Computed values

r2SCAN predicts that Si on P's site at the P core of the 30° Shockley partial in InP (F-43m) (Burgers vector 1/6⟨112⟩, line along ⟨110⟩, glide plane (111), core structure: glide set, with its core atoms paired along the line, one defect per 16.7 Å of line) (remark: this method missed its lab check in Si; includes the potential of a charged line, which depends on the cell) has a binding energy to the dislocation (positive if they attract, charge -1) of 0.71 eV.